Calculated properties

1. free-standing (101) slab of tetragonal (P42/nmc) Hf<sub>0.5</sub>Zr<sub>0.5</sub>O<sub>2</sub> with 5 cation layers, alternating Hf/Zr planes, 2 F substituting for each of 1 O per 45 Å² per side, indexed to a 3.6 × 3.6 × 5.2 Å cell: r2SCAN+rVV10 (remark: not checked against measurements; the k-mesh can miss a band edge) χ (from bulk CBM, face with higher E<sub>vac</sub>) 3.61 eV, E<sub>ea</sub> relative to the bulk conduction-band edge (face with the lower vacuum energy) 3.58 eV
2. substrate-free cubic CeO<sub>2</sub> film (Fm-3m fluorite phase, (110) orientation, 8 cation layers), each surface carrying 6 added H<sub>2</sub>O per 42 Å²: one-shot HSE06 on r2SCAN+rVV10 orbitals and geometries (remark: not checked against measurements; some molecules are loosely bound and turn easily; sensitive to the arrangement of H; one-shot gaps come out too wide in this compound; the k-mesh can miss a band edge) E<sub>vac</sub> − E<sub>CBM</sub>(bulk) averaged over both faces 3.14 eV
3. slab model of the orthorhombic Pca21 HfO<sub>2</sub> (110) surface (free-standing, 8 cation layers), polar axis along c, 3 O per surface replaced by 2 F each, per 36 Å² cell: r2SCAN+rVV10 (remark: not checked against measurements; it may have no barrier to the lower form; only metastable; the k-mesh can miss a band edge) E<sub>vac</sub> − E<sub>CBM</sub>(bulk) averaged over both faces 4.95 eV
4. free-standing wurtzite (P6_3mc) AlN(11-20) slab with 10 cation layers, each surface carrying 1 added NH<sub>3</sub> per 27 Å²: r2SCAN+rVV10 (remark: not checked against measurements; sensitive to the arrangement of H; the k-mesh can miss a band edge) E<sub>vac</sub> − E<sub>CBM</sub>(bulk) averaged over both faces 1.02 eV